First-principles data

| Formula | System | Method | Remark | ¹¹⁵In NMR quadrupolar coupling C_Q (mean absolute value, averaged over 8 melt-quench models) [MHz] | Average absolute indium-115 quadrupole coupling constant C_Q (smallest of 8 quenched samples) [MHz] | ¹¹⁵In NMR quadrupolar coupling C_Q (mean absolute value, maximum over 8 melt-quench models) [MHz] | 1σ scatter of the mean quadrupole coupling constant magnitude C_Q of ¹¹⁵In over 8 quenched samples [MHz] |
|---|---|---|---|---|---|---|---|
| amorphous indium-zinc oxide (2:1 In:Zn) | no defects introduced | LAK on r2SCAN geometries | such values missed their lab check, which had only other elements; a learned potential made the glass | 195 | 183 | 219 | 12 |